First-principles data

We ran r2SCAN ΔSCF on r2SCAN+rVV10 geometries on an F atom (in F4Ta; bonded to Ta; one of 3 alike) of reacted TaF5 (split into F4Ta (on Si) and F (on Si)) on bare NiSi(010), in the setting Pnma, whose b is the shortest axis (coverage 0.89 per nm²) (remark: not checked against measurements; the thin slab distorts; the surface is metastable, as it has a lower form; other products may be lower) and found that its core-level F 1s binding-energy shift (relative to F bonded to Ta in gaseous TaF5, a mean over 5 such atoms, after adding the adsorbate-free surface's work function) is -3.20 eV, its initial-state part of the F 1s shift (relative to F bonded to Ta in gaseous TaF5, a mean over 5 such atoms, after adding the adsorbate-free surface's work function) is -0.30 eV and its final-state (screening) part of the F 1s shift (relative to F bonded to Ta in gaseous TaF5, a mean over 5 such atoms, after adding the adsorbate-free surface's work function) is -2.90 eV.